DFT results

crystal	system	functional	remark	result
AlEt3 adsorbed on Ru(0001), with a full layer of H in fcc hollows	adsorbed without dissociation, 0.99/nm²	r2SCAN+rVV10	-	surface preparation energy (distortion to the adsorption geometry) 0.01 eV; distortion energy of the adsorbate, E_dist,ads 0.09 eV; interaction energy (E_int) of the distorted fragments, adsorbate and surface -0.96 eV; nonlocal dispersion contribution to the adsorption energy -0.65 eV
trisilylamine adsorbed on bare α-Al2O3(0001)	adsorbed without dissociation, 0.73/nm²	r2SCAN+rVV10	at best metastable, as a reacted form is lower in r2SCAN+rVV10	surface preparation energy (distortion to the adsorption geometry) 1.72 eV; distortion energy of the adsorbate, E_dist,ads 3.89 eV; interaction energy (E_int) of the distorted fragments, adsorbate and surface -7.65 eV; nonlocal dispersion contribution to the adsorption energy -0.47 eV
AlMe3 adsorbed on bare Ge(100), with buckled dimers (p(2×2))	coverage 0.78 per nm², intact	r2SCAN+rVV10	at best metastable, as a reacted form is lower in r2SCAN+rVV10	surface preparation energy (distortion to the adsorption geometry) 0.51 eV; distortion energy of the adsorbate, E_dist,ads 1.87 eV; interaction energy (E_int) of the distorted fragments, adsorbate and surface -3.20 eV; nonlocal dispersion contribution to the adsorption energy -0.40 eV
AlMe2Cl adsorbed on Si(111), with one F on each top Si atom	coverage 0.87 per nm², intact	r2SCAN+rVV10	an idealized termination; at best metastable, as a reacted form is lower in r2SCAN+rVV10	surface preparation energy (distortion to the adsorption geometry) 0.30 eV; distortion energy of the adsorbate, E_dist,ads 0.12 eV; interaction energy (E_int) of the distorted fragments, adsorbate and surface -0.89 eV; nonlocal dispersion contribution to the adsorption energy -0.30 eV
MeSO3H adsorbed on amorphous HfO2 with 6.7 OH per nm²	adsorbed without dissociation, 0.84/nm²	r2SCAN+rVV10	one small patch, and a learned potential made the glass; at best metastable, as a reacted form is lower in r2SCAN+rVV10	surface preparation energy (distortion to the adsorption geometry) 0.24 eV; distortion energy of the adsorbate, E_dist,ads 0.31 eV; interaction energy (E_int) of the distorted fragments, adsorbate and surface -1.76 eV; nonlocal dispersion contribution to the adsorption energy -0.39 eV
CH4 adsorbed on Ir(111), with a quarter layer of O in fcc hollows (2×2)	coverage 0.98 per nm², intact	r2SCAN+rVV10	-	surface preparation energy (distortion to the adsorption geometry) 0.01 eV; distortion energy of the adsorbate, E_dist,ads 0.02 eV; interaction energy (E_int) of the distorted fragments, adsorbate and surface -0.31 eV; nonlocal dispersion contribution to the adsorption energy -0.18 eV; adsorption-induced change in zero-point energy 0.01 eV; highest normal-mode wavenumber of the adsorbate in the harmonic approximation 3170 cm^-1
Hf(MeCp)2Me(OMe) adsorbed on β-Si3N4(0001) with 6.0 NH2 and 6.0 NH per nm²	coverage 0.67 per nm², intact	r2SCAN+rVV10	-	surface preparation energy (distortion to the adsorption geometry) 0.03 eV; distortion energy of the adsorbate, E_dist,ads 0.02 eV; interaction energy (E_int) of the distorted fragments, adsorbate and surface -0.87 eV; nonlocal dispersion contribution to the adsorption energy -0.59 eV
AlCl3 adsorbed on hydroxylated anatase TiO2(001), with 4.7 terminal OH per nm²	coverage 0.78 per nm², intact	r2SCAN+rVV10	the real surface's reconstruction is left out	surface preparation energy (distortion to the adsorption geometry) 0.56 eV; distortion energy of the adsorbate, E_dist,ads 0.59 eV; interaction energy (E_int) of the distorted fragments, adsorbate and surface -3.37 eV; nonlocal dispersion contribution to the adsorption energy -0.27 eV; adsorption-induced change in zero-point energy 0.03 eV; highest normal-mode wavenumber of the adsorbate in the harmonic approximation 696 cm^-1